Task: estimate the PBEsol result for BaN<sub>2</sub> [I4/mmm].
Answer: electrical resistivity at 300 K 17.2 μΩ cm

Task: estimate the PBEsol result for ordered TiIn<sub>0.5</sub>Ga<sub>0.5</sub> [P4/mmm].
Answer: min. optical phonon freq. at Γ (imag. as negative) 105.1 cm-1

Task: estimate the r²SCAN result for MgZn3O4 [R-3m].
Answer: formation energy from the elements -1.93 eV/atom

Q: What does optB86b-vdW give for In<sub>6</sub>Te<sub>3</sub>Se<sub>2</sub>S [P1]?
A: The conduction-band effective mass is 0.18 m_0.

Task: estimate the r2SCAN+rVV10 result for Pb<sub>3</sub>Zn<sub>3</sub>Te<sub>5</sub>Se [Cm].
Answer: min. optical phonon freq. at Γ (imag. as negative) 26.33 cm-1

Q: What does r2SCAN+SOC give for MgYAu<sub>2</sub> [P6<sub>3</sub>/mmc]?
A: The mean atomic volume is 20.9 Å3/atom.

Q: What does PBEsol give for C40 TaSi<sub>2</sub>?
A: The formation energy from the elements is -0.58 eV/atom.
As measured, it has a formation enthalpy of -119.2 kJ/mol (298 K).

Task: estimate the LDA result for rock-salt ZnS (remark: doubtful).
Answer: density of states within about 0.4 eV of the Fermi energy 0.262 states/eV per atom

Task: estimate the PBEsol result for NaLiTe [P4/nmm].
Answer: min. optical phonon freq. at Γ (imag. as negative) 69.44 cm-1, ⟨ε<sub>∞</sub>⟩ 5.308, mean long-wavelength refractive index 2.304 and signed birefringence (n<sub>ε</sub> − n<sub>ω</sub>) -0.055

Q: What does HSE06+D3(BJ) give for TiTaSe [P4/nmm]?
A: The mean atomic volume is 16.9 Å3/atom.

Task: estimate the HSE06 result for Nb<sub>3</sub>CuRh<sub>2</sub> [C2/m].
Answer: formation energy from the elements -0.30 eV/atom

Task: estimate the HSE12s result for Sn<sub>3</sub>HfO<sub>8</sub> [P-4m2] (P = 2.5 GPa).
Answer: mean atomic volume 13.3 Å3/atom